Computed values

At the PET-MAD-S 1.6+D3(BJ) (machine-learned potential) level, ZrHf2S4Se2 (space group P3m1) (-1% equibiaxial strain in (0001)) shows an energy relative to the unstrained cell of 1.944 meV/atom and a mean in-plane stress, positive in tension of -1.474 GPa.
At the PET-MAD-S 1.6 (machine-learned potential) level, wurtzite SnC (space group P63mc) (-0.75% equibiaxial strain in (0001)) shows an energy relative to the unstrained cell of 1.909 meV/atom and a mean in-plane stress, positive in tension of -2.568 GPa.
At the SevenNet-l3i5 (machine-learned potential) level, Ga5AlN6 (space group Cm) (-3.6% uniaxial strain along [010], other dimensions held) shows an energy relative to the unstrained cell of 15.73 meV/atom and a uniaxial stress, positive in tension of -12.49 GPa.
At the SevenNet-l3i5 (machine-learned potential) level, TiSiO4 (space group Cmmm) (ε_[001] = +1.5%, uniaxial) shows an energy relative to the unstrained cell of 2.420 meV/atom and a uniaxial stress, positive in tension of 5.495 GPa.
At the AM05 level, ordered Cd0.5Hg0.5Te (space group Pmc21) (+3.6% strain along the [100] axis, no transverse cell relaxation) shows an energy relative to the unstrained cell of 8.000 meV/atom and a uniaxial stress, positive in tension of 1.992 GPa.
At the PBEsol level, ZrTa7C8 (space group I4/mmm) (-1.2% equibiaxial strain in (001)) shows an energy relative to the unstrained cell of 8.718 meV/atom and a mean in-plane stress, positive in tension of -10.52 GPa.
According to GFN1-xTB (tight binding), ordered Hf0.25Ti0.75O2 (space group Cm) (-1.2% equibiaxial strain in (010)) has an energy relative to the unstrained cell of 1.961 meV/atom and a mean in-plane stress, positive in tension of -2.462 GPa.
At the PBEsol level, SrCd2As2 (space group P-3m1) (+2.4% equibiaxial strain in (0001), other strain components zero) shows an energy relative to the unstrained cell of 10.98 meV/atom and a mean in-plane stress, positive in tension of 2.973 GPa.
At the revPBE level, hexagonal Na3Sb (space group P63/mmc) (+2.4% biaxial strain in the (11-20) plane) shows an energy relative to the unstrained cell of 4.369 meV/atom and a mean in-plane stress, positive in tension of 0.841 GPa.
According to LDA, ordered Hf0.75Zr0.25O2 (space group P-4m2) (-0.8% equibiaxial strain in (110)) has an energy relative to the unstrained cell of 2.292 meV/atom and a mean in-plane stress, positive in tension of -4.111 GPa.
At the PBEsol level, ordered Sc0.5In0.5N (space group P4/mmm) (ε_[001] = +2%, uniaxial) shows an energy relative to the unstrained cell of 3.158 meV/atom and a uniaxial stress, positive in tension of 4.318 GPa.
At the PBE level, Cd2SeTe (space group R3m) (-3% biaxial strain in the (0001) plane) shows an energy relative to the unstrained cell of 14.41 meV/atom and a mean in-plane stress, positive in tension of -2.248 GPa.